Simulation summary

GdGaO₃ in Pnma / r2SCAN shifted to the HSE06 gap / energy at which direct absorption first reaches 1 per micrometre 5.76 eV / calculated absorption onset energy minus bandgap 0.05 eV / energy at which direct absorption first reaches 10 per micrometre 6.11 eV / direct-transition absorption coefficient α(589 nm) 0.00 per μm / ideal solar cell efficiency η (thickness L = 0.5 μm, direct absorption) 0.0 %
RbF₃ in P2₁2₁2₁ / r2SCAN shifted to the HSE06 gap / energy at which direct absorption first reaches 1 per micrometre 4.37 eV / calculated absorption onset energy minus bandgap 0.03 eV / energy at which direct absorption first reaches 10 per micrometre 4.47 eV / direct-transition absorption coefficient α(589 nm) 0.00 per μm / ideal solar cell efficiency η (thickness L = 0.5 μm, direct absorption) 0.0 %
RbNa₂In₃Br₆ in C2/m / r2SCAN+rVV10 shifted to the HSE06 gap / energy at which direct absorption first reaches 1 per micrometre 3.30 eV / calculated absorption onset energy minus bandgap 0.13 eV / energy at which direct absorption first reaches 10 per micrometre 3.94 eV / direct-transition absorption coefficient α(589 nm) 0.00 per μm / ideal solar cell efficiency η (thickness L = 0.5 μm, direct absorption) 2.3 %
NaBS4O14 in P21/c / r2SCAN shifted to the HSE06 gap / energy at which direct absorption first reaches 1 per micrometre 8.46 eV / calculated absorption onset energy minus bandgap 0.59 eV / energy at which direct absorption first reaches 10 per micrometre 9.03 eV / direct-transition absorption coefficient α(589 nm) 0.00 per μm / ideal solar cell efficiency η (thickness L = 0.5 μm, direct absorption) 0.0 %
Gd₂Ge₂O₇ in P4₁2₁2 / r2SCAN shifted to the HSE06 gap / energy at which direct absorption first reaches 1 per micrometre 5.74 eV / calculated absorption onset energy minus bandgap 0.07 eV / energy at which direct absorption first reaches 10 per micrometre 6.51 eV / direct-transition absorption coefficient α(589 nm) 0.00 per μm / ideal solar cell efficiency η (thickness L = 0.5 μm, direct absorption) 0.0 %
KTlI₂ in R3̄m / r2SCAN+rVV10 shifted to the HSE06 gap / energy at which direct absorption first reaches 1 per micrometre 3.99 eV / calculated absorption onset energy minus bandgap 0.24 eV / energy at which direct absorption first reaches 10 per micrometre 4.50 eV / direct-transition absorption coefficient α(589 nm) 0.00 per μm / ideal solar cell efficiency η (thickness L = 0.5 μm, direct absorption) 0.1 %
C₂H₁₀BGa in P2₁2₁2₁ / r2SCAN+rVV10 shifted to the HSE06 gap / energy at which direct absorption first reaches 1 per micrometre 6.66 eV / calculated absorption onset energy minus bandgap 0.04 eV / energy at which direct absorption first reaches 10 per micrometre 7.16 eV / direct-transition absorption coefficient α(589 nm) 0.00 per μm / ideal solar cell efficiency η (thickness L = 0.5 μm, direct absorption) 0.0 %
KBi(IO₃)₃(OH) in P1̄ / r2SCAN shifted to the HSE06 gap+SOC / energy at which direct absorption first reaches 1 per micrometre 4.11 eV / calculated absorption onset energy minus bandgap 0.04 eV / energy at which direct absorption first reaches 10 per micrometre 4.19 eV / direct-transition absorption coefficient α(589 nm) 0.00 per μm / ideal solar cell efficiency η (thickness L = 0.5 μm, direct absorption) 0.0 %
KBa2Nb3O10 in P4/mmm / r2SCAN shifted to the HSE06 gap / energy at which direct absorption first reaches 1 per micrometre 3.82 eV / calculated absorption onset energy minus bandgap 0.99 eV / energy at which direct absorption first reaches 10 per micrometre 4.29 eV / direct-transition absorption coefficient α(589 nm) 0.00 per μm / ideal solar cell efficiency η (thickness L = 0.5 μm, direct absorption) 0.2 %
MgO in P6₃/mmc / r2SCAN shifted to the HSE06 gap / energy at which direct absorption first reaches 1 per micrometre 6.06 eV / calculated absorption onset energy minus bandgap 0.04 eV / energy at which direct absorption first reaches 10 per micrometre 6.99 eV / direct-transition absorption coefficient α(589 nm) 0.00 per μm / ideal solar cell efficiency η (thickness L = 0.5 μm, direct absorption) 0.0 %
Ba₈CoTi₃Si₈O₃₂ in P4 / r2SCAN+U shifted to the HSE06 gap / energy at which direct absorption first reaches 1 per micrometre 3.35 eV / calculated absorption onset energy minus bandgap 0.16 eV / energy at which direct absorption first reaches 10 per micrometre 4.07 eV / direct-transition absorption coefficient α(589 nm) 0.00 per μm / ideal solar cell efficiency η (thickness L = 0.5 μm, direct absorption) 2.0 %
Cs₃Rb₄KF₈ in R3̄m / r2SCAN shifted to the HSE06 gap / energy at which direct absorption first reaches 1 per micrometre 7.62 eV / calculated absorption onset energy minus bandgap 0.25 eV / energy at which direct absorption first reaches 10 per micrometre 8.53 eV / direct-transition absorption coefficient α(589 nm) 0.00 per μm / ideal solar cell efficiency η (thickness L = 0.5 μm, direct absorption) 0.0 %
C₁₀H₁₂N₆O₄S₂ in P1̄ / r2SCAN+rVV10 shifted to the HSE06 gap / energy at which direct absorption first reaches 1 per micrometre 4.44 eV / calculated absorption onset energy minus bandgap 0.01 eV / energy at which direct absorption first reaches 10 per micrometre 4.64 eV / direct-transition absorption coefficient α(589 nm) 0.00 per μm / ideal solar cell efficiency η (thickness L = 0.5 μm, direct absorption) 0.0 %
C₂H₆BiN₉OS in P1̄ / r2SCAN shifted to the HSE06 gap+SOC / energy at which direct absorption first reaches 1 per micrometre 3.30 eV / calculated absorption onset energy minus bandgap 0.14 eV / energy at which direct absorption first reaches 10 per micrometre 3.52 eV / direct-transition absorption coefficient α(589 nm) 0.00 per μm / ideal solar cell efficiency η (thickness L = 0.5 μm, direct absorption) 2.1 %
Rb2CaHf3O8 in R3m / r2SCAN shifted to the HSE06 gap / energy at which direct absorption first reaches 1 per micrometre 5.54 eV / calculated absorption onset energy minus bandgap 0.09 eV / energy at which direct absorption first reaches 10 per micrometre 6.24 eV / direct-transition absorption coefficient α(589 nm) 0.00 per μm / ideal solar cell efficiency η (thickness L = 0.5 μm, direct absorption) 0.0 %
Na₂UBr₆ in P3̄m1 / r2SCAN+U shifted to the HSE06 gap / energy at which direct absorption first reaches 1 per micrometre 3.66 eV / calculated absorption onset energy minus bandgap 0.75 eV / energy at which direct absorption first reaches 10 per micrometre 4.30 eV / direct-transition absorption coefficient α(589 nm) 0.00 per μm / ideal solar cell efficiency η (thickness L = 0.5 μm, direct absorption) 1.5 %
BaBiIO₆ in P312 / r2SCAN shifted to the HSE06 gap / energy at which direct absorption first reaches 1 per micrometre 4.09 eV / calculated absorption onset energy minus bandgap 0.05 eV / energy at which direct absorption first reaches 10 per micrometre 4.27 eV / direct-transition absorption coefficient α(589 nm) 0.00 per μm / ideal solar cell efficiency η (thickness L = 0.5 μm, direct absorption) 0.0 %
Ba₃SrBr₈ in I4/mmm / r2SCAN+rVV10 shifted to the HSE06 gap / energy at which direct absorption first reaches 1 per micrometre 5.93 eV / calculated absorption onset energy minus bandgap 0.37 eV / energy at which direct absorption first reaches 10 per micrometre 6.44 eV / direct-transition absorption coefficient α(589 nm) 0.00 per μm / ideal solar cell efficiency η (thickness L = 0.5 μm, direct absorption) 0.0 %
C19H18ClNO in P-1 / r2SCAN+rVV10 shifted to the HSE06 gap / energy at which direct absorption first reaches 1 per micrometre 3.72 eV / calculated absorption onset energy minus bandgap 0.03 eV / energy at which direct absorption first reaches 10 per micrometre 4.22 eV / direct-transition absorption coefficient α(589 nm) 0.00 per μm / ideal solar cell efficiency η (thickness L = 0.5 μm, direct absorption) 0.5 %
Ca3Fe2TiO8 in P21 / r2SCAN+U shifted to the HSE06 gap / energy at which direct absorption first reaches 1 per micrometre 3.58 eV / calculated absorption onset energy minus bandgap 0.05 eV / energy at which direct absorption first reaches 10 per micrometre 4.19 eV / direct-transition absorption coefficient α(589 nm) 0.00 per μm / ideal solar cell efficiency η (thickness L = 0.5 μm, direct absorption) 0.9 %
Rb₃KTl₂I₆ in C2/m / r2SCAN shifted to the HSE06 gap+SOC / energy at which direct absorption first reaches 1 per micrometre 3.83 eV / calculated absorption onset energy minus bandgap 0.02 eV / energy at which direct absorption first reaches 10 per micrometre 4.03 eV / direct-transition absorption coefficient α(589 nm) 0.00 per μm / ideal solar cell efficiency η (thickness L = 0.5 μm, direct absorption) 0.2 %
K₂HgF₄ in Fdd2 / r2SCAN shifted to the HSE06 gap / energy at which direct absorption first reaches 1 per micrometre 4.96 eV / calculated absorption onset energy minus bandgap 0.60 eV / energy at which direct absorption first reaches 10 per micrometre 5.53 eV / direct-transition absorption coefficient α(589 nm) 0.00 per μm / ideal solar cell efficiency η (thickness L = 0.5 μm, direct absorption) 0.0 %
Cd₃SeF₄ in Cc / r2SCAN shifted to the HSE06 gap / energy at which direct absorption first reaches 1 per micrometre 3.33 eV / calculated absorption onset energy minus bandgap 0.46 eV / energy at which direct absorption first reaches 10 per micrometre 4.00 eV / direct-transition absorption coefficient α(589 nm) 0.00 per μm / ideal solar cell efficiency η (thickness L = 0.5 μm, direct absorption) 2.6 %
Tl2SnClF5 in I4mm / r2SCAN+rVV10 shifted to the HSE06 gap / energy at which direct absorption first reaches 1 per micrometre 5.26 eV / calculated absorption onset energy minus bandgap 0.34 eV / energy at which direct absorption first reaches 10 per micrometre 5.51 eV / direct-transition absorption coefficient α(589 nm) 0.00 per μm / ideal solar cell efficiency η (thickness L = 0.5 μm, direct absorption) 0.0 %